| Compound | Symmetry | Case | Theory | Result |
|---|---|---|---|---|
| Ga3Al3PAs5 | No. 156 | at the lattice parameters of In3Al3PAs5 | PBE+D3 | hole mass (harmonic mean over directions) 0.101 m_e |
| ScInN2 | P4/mmm | - | DFT-PBEsol | volume 11.9 Å³ per atom |
| CdTaO3 | No. 221 | - | vdW-DF | volume 13.3 Å³ per atom |
| VPtS4 | No. 164 | - | rev-vdW-DF2 | magnetic moment 0.18 μB per atom |
| SbGaSe2Te | No. 6 | uniaxial strain ∥ [100]: +1.5% | PBE+D3(BJ) | volume 25.5 Å³ per atom |
| Pt2NiCd | No. 12 | - | DFT-PBE | volume 15.4 Å³ per atom |
| barium aluminum tantalate | No. 225 | - | DFT-PBEsol | lowest optical phonon at the zone centre (negative if imaginary) 135.1 cm⁻¹ |
| ordered ScIn0.5Ga0.5O3 | No. 187 | - | SevenNet-l3i5 (machine-learned potential) | shear modulus (Hill average) 60.66 GPa; Young's modulus (Hill average) 162.1 GPa; elastic constant C11 252.3 GPa; elastic constant C12 157.2 GPa; elastic constant C13 114.6 GPa; elastic constant C33 219.0 GPa |